r2SCAN+D3(BJ) gives TiSeTe (space group P-3m1) a mass per unit volume of 5.809 g/cm³, an average nearest-neighbor distance of 2.656 Å, a lattice parameter a of 3.645 Å, a c of 12.64 Å and a Ti-site bond length averaged over the 6 nearest neighbours of 2.656 Å. Measurements on TiSeTe (CdI2 type, P-3m1) find a density of 5.79 g/cm³ (X-ray diffraction).
r2SCAN+D3(BJ) predicts that HfTiNb2Se8 (space group C2/m, monoclinic) has a mass per unit volume of 6.391 g/cm³, an average nearest-neighbor distance of 2.586 Å, a lattice parameter a of 12.33 Å, a lattice parameter b of 7.115 Å, a c of 8.727 Å and an interaxial angle β in the conventional cell of 134.9 deg.
r2SCAN meta-GGA predicts that beta-W ((001) in-plane biaxial strain of +0.75%) has a mass per unit volume of 18.71 g/cm³, an average nearest-neighbor distance of 2.607 Å, a shortest W–X distance (X in the first shell) of 2.518 Å, a longest W bond length in the first coordination shell of 3.112 Å and an εzz (z normal to the (001) plane) of -0.353 %. In experiments on unstrained W (β (A15), Pm-3n), the density is 19 g/cm³.
r2SCAN meta-GGA gives Ba2STe (space group R3m, rhombohedral) a mass per unit volume of 4.718 g/cm³, an average nearest-neighbor distance of 3.310 Å, a lattice parameter a of 4.659 Å, a c of 24.39 Å and a min. NN distance for Ba of 3.241 Å.
HSE06 hybrid DFT gives BP (space group P42/mnm, tetragonal) a mass per unit volume of 2.837 g/cm³, an average nearest-neighbor distance of 1.941 Å, a lattice parameter a of 5.536 Å, a c of 3.192 Å and a B-site bond length averaged over the 4 nearest neighbours of 1.964 Å. Experimentally, BP (cubic, F-43m) has a density of 2.97 g/cm³.
r2SCAN meta-GGA predicts that CaSn2 (space group Fd-3m, cubic) has a mass per unit volume of 5.357 g/cm³, an average nearest-neighbor distance of 3.301 Å, a lattice parameter a of 8.828 Å and a Sn-site bond length averaged over the 6 nearest neighbours of 3.121 Å.
GGA-PBEsol gives PrPdSn (space group P-62m, hexagonal) a mass per unit volume of 9.143 g/cm³, an average nearest-neighbor distance of 2.885 Å, a lattice parameter a of 7.497 Å, a c of 4.097 Å and a Pr-site bond length averaged over the 11 nearest neighbours of 3.218 Å.
GGA-PBEsol gives CaMgS2 (space group P4/mmm, tetragonal) a mass per unit volume of 2.653 g/cm³, an average nearest-neighbor distance of 2.719 Å, a lattice parameter a of 3.845 Å, a c of 5.440 Å and a min. NN distance for Mg of 2.719 Å.
r2SCAN meta-GGA gives Ta4AuC2S (space group P-6m2) a mass per unit volume of 14.32 g/cm³, an average nearest-neighbor distance of 2.317 Å, a lattice parameter a of 3.242 Å, a c of 12.44 Å and a Ta-site bond length averaged over the 3 nearest neighbours of 2.186 Å.
r2SCAN meta-GGA predicts that TaPt2Cu (space group Pmmm, orthorhombic) has a mass per unit volume of 17.73 g/cm³, an average nearest-neighbor distance of 2.719 Å, a lattice parameter a of 2.805 Å, a lattice parameter b of 3.809 Å, a c of 5.562 Å and a Ta-site bond length averaged over the 12 nearest neighbours of 2.775 Å.
r2SCAN meta-GGA predicts that Ta2Ag (space group P4/nmm, tetragonal) has a mass per unit volume of 14.73 g/cm³, an average nearest-neighbor distance of 2.825 Å, a lattice parameter a of 3.337 Å, a c of 9.513 Å and an Ag-site bond length averaged over the 14 nearest neighbours of 3.021 Å.
GGA-PBEsol predicts that CsNO3 (space group R3m, rhombohedral) has a mass per unit volume of 3.156 g/cm³, an average nearest-neighbor distance of 1.629 Å, a lattice parameter a of 5.827 Å and a Cs-site bond length averaged over the 9 nearest neighbours of 3.155 Å. As measured, CsNO3 (P31) has a density of 3685 kg/m³ (298 K).
HSE06 hybrid DFT predicts that PbHg4Se5 (space group Imm2, orthorhombic) has a mass per unit volume of 7.434 g/cm³, an average nearest-neighbor distance of 2.697 Å, a lattice parameter a of 4.408 Å, a lattice parameter b of 22.80 Å, a c of 6.244 Å and a Se-site bond length averaged over the 4 nearest neighbours of 2.737 Å.
r2SCAN meta-GGA gives Al2Se5 (space group I4/m) a mass per unit volume of 4.227 g/cm³, an average nearest-neighbor distance of 2.451 Å, a lattice parameter a of 7.426 Å, a c of 6.395 Å and an Al-site bond length averaged over the 4 nearest neighbours of 2.414 Å.
r2SCAN meta-GGA gives CsNaMg2Bi2 (space group P4mm, tetragonal) a mass per unit volume of 4.729 g/cm³, an average nearest-neighbor distance of 3.188 Å, a lattice parameter a of 4.828 Å, a c of 9.377 Å and a Bi-site bond length averaged over the 4 nearest neighbours of 2.986 Å.
r2SCAN meta-GGA predicts that CaNbSbO6 (space group Cm) has a mass per unit volume of 4.678 g/cm³, an average nearest-neighbor distance of 1.939 Å, a lattice parameter a of 10.05 Å, a lattice parameter b of 3.850 Å, a c of 7.235 Å and an interaxial angle β in the conventional cell of 117.2 deg.